With HISS, we obtain for a RuSeTe(001) slab [P213, cubic] (thickness t = 6.2 Å) (remark: doubtful: it includes the strain energy of another functional's geometry) a surface energy of 0.99 J/m2.